At the r2SCAN level, an O atom (bonded to 2 In, 1 Ga and 1 Zn; 3.58 Å from the defect) at an O vacancy (charge +2; the missing O was bonded to 1 In, 2 Ga and 1 Zn; nearest metals Zn at 2.4 Å, Ga at 2.5 Å, In at 2.8 Å, Ga at 2.9 Å and Ga at 3.5 Å) in amorphous In-Ga-Zn-O (In:Ga:Zn = 3:2:1) (remark: such values missed their lab check; a learned potential made the glass; the sign means little, as η is near 1) shows a nuclear quadrupole coupling constant C_Q of ¹⁷O of 2.18 MHz and an EFG asymmetry parameter η of 0.94.
At the r2SCAN level, an O atom (bonded to 3 In and 1 Zn; 3.52 Å from the defect) at interstitial H (charge +1; as a hydroxyl; nearest metals Zn at 2.5 Å, In at 2.6 Å, In at 2.6 Å, In at 3.0 Å and Zn at 3.2 Å) in amorphous In-Zn oxide (In:Zn = 5:1) (remark: such values missed their lab check; a learned potential made the glass) shows a nuclear quadrupole coupling constant C_Q of ¹⁷O of -3.18 MHz and an EFG asymmetry parameter η of 0.79.
At the r2SCAN level, an O atom (bonded to 4 In; 3.26 Å from the defect) at interstitial H (charge -1; as H on metal; nearest metals In at 1.8 Å, In at 1.9 Å, In at 2.9 Å, In at 3.0 Å and Ga at 3.7 Å) in amorphous oxide of In and Ga in the atomic ratio 2:1 (remark: such values missed their lab check; a learned potential made the glass; usually not the lowest form at this charge) shows a nuclear quadrupole coupling constant C_Q of ¹⁷O of 3.38 MHz and an EFG asymmetry parameter η of 0.12.
According to HSE06 on r2SCAN geometries, an O atom (bonded to 3 Ga; 3.73 Å from the defect) at interstitial H (charge +1; as a hydroxyl; nearest metals Ga at 2.4 Å, Zn at 2.5 Å, Zn at 2.5 Å, Ga at 2.6 Å and Ga at 2.8 Å) in amorphous oxide of Ga and Zn in the atomic ratio 5:1 (remark: such values missed their lab check; a learned potential made the glass) has a nuclear quadrupole coupling constant C_Q of ¹⁷O of 5.49 MHz.
According to HSE06 on r2SCAN geometries, an O atom (bonded to 1 In and 3 Ga at 1.87 to 2.65 Å) in amorphous oxide of In and Ga in the atomic ratio 1:5 (pristine, quenched model 3) (remark: such values missed their lab check; a learned potential made the glass) has a nuclear quadrupole coupling constant C_Q of ¹⁷O of 3.01 MHz.
According to r2SCAN, an O atom (bonded to 1 In and 3 Ga; 3.08 Å from the defect) at an O vacancy (charge 0; the missing O was bonded to 2 In and 1 Ga; nearest metals Ga at 1.5 Å, In at 1.8 Å, In at 2.3 Å, Ga at 3.4 Å and Ga at 3.4 Å) in amorphous oxide of In and Ga in the atomic ratio 1:2 (remark: such values missed their lab check; a learned potential made the glass) has a nuclear quadrupole coupling constant C_Q of ¹⁷O of 3.16 MHz and an EFG asymmetry parameter η of 0.49.
According to HSE06 on r2SCAN geometries, an O atom (bonded to 2 Ga and 1 Zn at 1.82 to 1.93 Å) in amorphous oxide of Ga and Zn in the atomic ratio 2:1 (pristine, quenched model 5) (remark: such values missed their lab check; a learned potential made the glass) has a nuclear quadrupole coupling constant C_Q of ¹⁷O of 5.37 MHz.